{"formula": "HfCo3", "sg": "Pm-3m", "xc": "a learned potential, on a structure that the potential relaxed and DFT didn't", "volume of the MLFF-optimized structure without DFT optimization [Å3/atom]": 12.86, "MLFF formation energy E_form of the MLFF-optimised structure without DFT re-optimisation [eV per atom]": -0.187, "ML-potential decomposition energy (negative if stable, structure relaxed by the potential and not by DFT) [meV/atom]": 92}
{"formula": "CsTi3Te3", "sg": "P6_3/m", "xc": "a learned potential, on a structure that the potential relaxed and DFT didn't", "volume of the MLFF-optimized structure without DFT optimization [Å3/atom]": 30.02, "MLFF formation energy E_form of the MLFF-optimised structure without DFT re-optimisation [eV per atom]": -0.794, "ML-potential decomposition energy (negative if stable, structure relaxed by the potential and not by DFT) [meV/atom]": 72}
{"formula": "Ca2Al3Si5", "sg": "Pm", "xc": "a learned potential, on a structure that the potential relaxed and DFT didn't", "volume of the MLFF-optimized structure without DFT optimization [Å3/atom]": 20.56, "MLFF formation energy E_form of the MLFF-optimised structure without DFT re-optimisation [eV per atom]": -0.229, "ML-potential decomposition energy (negative if stable, structure relaxed by the potential and not by DFT) [meV/atom]": 75}
{"formula": "Li2Ag4O", "sg": "P-3m1", "xc": "a learned potential, on a structure that the potential relaxed and DFT didn't", "volume of the MLFF-optimized structure without DFT optimization [Å3/atom]": 13.47, "MLFF formation energy E_form of the MLFF-optimised structure without DFT re-optimisation [eV per atom]": -0.767, "ML-potential decomposition energy (negative if stable, structure relaxed by the potential and not by DFT) [meV/atom]": 129}